Simulation summary

* RbBa2BiO5 (Immm): HSE06 theoretical band gap 2.9 eV
* LaFeGe3 (Cmmm): r2SCAN theoretical band gap 0.0 eV
* PdSn3 (Cmce): r2SCAN theoretical band gap 0.0 eV
* HoBiI6 (C2): HSE06 (remark: 4f levels left out) theoretical band gap 3.5 eV
* LiNiAcF6 (P312): HSE06 theoretical band gap 6.5 eV
* RbNbCl6 (C2/c): HSE06 theoretical band gap 3.3 eV
* Cs3UCl6 (P2_1/c): HSE06 theoretical band gap 2.9 eV
* La2Cl3 (lanthanum sesquichloride) (C2/m): HSE06 theoretical band gap 0.8 eV
* Na2CoAgH6 (P-3m1): r2SCAN theoretical band gap 1.9 eV
* brownmillerite Sr2MnAlO5: HSE06 theoretical band gap 2.9 eV
* NaLiSr2Br6 (R3): HSE06 theoretical band gap 5.7 eV
* Y2Pd2Ga (Immm): r2SCAN theoretical band gap 0.0 eV
* SrMn6As4 (P-6m2): HSE06 theoretical band gap 0.1 eV
* RbKSe2 (P-62m): HSE06 theoretical band gap 1.7 eV
* Cr4PuS8 (R-3m): HSE06 theoretical band gap 0.2 eV
* K4Sr2TiP4 (Cc): HSE06 theoretical band gap 2.1 eV